Au2In2S3Se [C2] by r2SCANh => theoretical band gap 2.33 eV